DFT results

Crystal	Space group	Theory	Remark	Result
BiInSe3	R3m	HSE06 with spin–orbit coupling	-	undoped conductivity over relaxation time (a, 300 K) 5e-06 ×10¹⁸ per Ω m s; undoped conductivity over relaxation time (a, 600 K) 0.0062 ×10¹⁸ per Ω m s; undoped conductivity over relaxation time (a, 900 K) 0.092 ×10¹⁸ per Ω m s; undoped conductivity over relaxation time (c, 300 K) 5.7e-06 ×10¹⁸ per Ω m s; undoped conductivity over relaxation time (c, 600 K) 0.0056 ×10¹⁸ per Ω m s; undoped conductivity over relaxation time (c, 900 K) 0.067 ×10¹⁸ per Ω m s
copper germanium sulfide (Cu2GeS3)	Imm2	r2SCAN with spin–orbit coupling	The undoped crystal's own electrons and holes change the coefficient by 10 μV/K or more up to 10²⁰ per cm³ at 300 K, up to 10²⁰ at 600 K and up to 10²¹ at 900 K, and the second set's often at heavier doping and lower temperature too. Those values, of which some even have their sign reversed, hang on the overlap, and on giving electrons and holes the same relaxation time. r2SCAN can close a real gap. HSE06 gives these bands a gap of 0.65 eV	undoped conductivity over relaxation time (a, 300 K) 7.0 ×10¹⁸ per Ω m s; undoped conductivity over relaxation time (a, 600 K) 17 ×10¹⁸ per Ω m s; undoped conductivity over relaxation time (a, 900 K) 29 ×10¹⁸ per Ω m s; undoped conductivity over relaxation time (b, 300 K) 1.6 ×10¹⁸ per Ω m s; undoped conductivity over relaxation time (b, 600 K) 3.2 ×10¹⁸ per Ω m s; undoped conductivity over relaxation time (b, 900 K) 4.7 ×10¹⁸ per Ω m s
ClFYb	P4/nmm	r2SCAN with spin–orbit coupling	The undoped crystal's own electrons and holes change the coefficient by 10 μV/K or more up to 10¹⁹ per cm³ at 300 K, up to 10²¹ at 600 K and up to 10²¹ at 900 K, and the second set's often at heavier doping and lower temperature too. Those values, of which some even have their sign reversed, hang on the gap, and on giving electrons and holes the same relaxation time. r2SCAN usually makes a gap too narrow. HSE06 gives these bands a gap of 2.61 eV; The holes are so heavy that they may hop rather than move in bands, which the calculation assumes	undoped conductivity over relaxation time (600 K) 0.51 ×10¹⁸ per Ω m s; undoped conductivity over relaxation time (900 K) 3.6 ×10¹⁸ per Ω m s
mercury indium selenide (HgIn2Se4)	I-4	HSE06 with spin–orbit coupling	-	undoped conductivity over relaxation time (a, 900 K) 0.0012 ×10¹⁸ per Ω m s; undoped conductivity over relaxation time (c, 900 K) 0.00091 ×10¹⁸ per Ω m s
ordered PtSe0.5S0.5	P-4m2	HSE06 with spin–orbit coupling	-	undoped conductivity over relaxation time (a, 900 K) 0.0025 ×10¹⁸ per Ω m s; undoped conductivity over relaxation time (c, 900 K) 0.0033 ×10¹⁸ per Ω m s
CuInS3Sr	P21/m	r2SCAN with spin–orbit coupling	The undoped crystal's own electrons and holes change the coefficient by 10 μV/K or more up to 10¹⁸ per cm³ at 900 K, and the second set's often at heavier doping and lower temperature too. Those values hang on the gap, and on giving electrons and holes the same relaxation time. r2SCAN usually makes a gap too narrow. HSE06 gives these bands a gap of 1.67 eV	undoped conductivity over relaxation time (best conducting, 600 K) 0.0010 ×10¹⁸ per Ω m s; undoped conductivity over relaxation time (best conducting, 900 K) 0.042 ×10¹⁸ per Ω m s; undoped conductivity over relaxation time (second, 600 K) 0.00046 ×10¹⁸ per Ω m s; undoped conductivity over relaxation time (second, 900 K) 0.014 ×10¹⁸ per Ω m s; undoped conductivity over relaxation time (third, 600 K) 0.00024 ×10¹⁸ per Ω m s; undoped conductivity over relaxation time (third, 900 K) 0.0067 ×10¹⁸ per Ω m s
MgSb2Sn	I-42d	HSE06 with spin–orbit coupling	-	undoped conductivity over relaxation time (600 K) 0.00060 ×10¹⁸ per Ω m s; undoped conductivity over relaxation time (900 K) 0.022 ×10¹⁸ per Ω m s
AsSbTe3	C2/m	r2SCAN with spin–orbit coupling	The undoped crystal's own electrons and holes change the coefficient by 10 μV/K or more up to 10¹⁸ per cm³ at 300 K, up to 10¹⁹ at 600 K and up to 10²⁰ at 900 K, and the second set's often at heavier doping and lower temperature too. Those values, of which some even have their sign reversed, hang on the gap, and on giving electrons and holes the same relaxation time. r2SCAN usually makes a gap too narrow. HSE06 gives these bands a gap of 0.35 eV	undoped conductivity over relaxation time (300 K) 0.093 ×10¹⁸ per Ω m s; undoped conductivity over relaxation time (600 K) 1.4 ×10¹⁸ per Ω m s; undoped conductivity over relaxation time (900 K) 4.5 ×10¹⁸ per Ω m s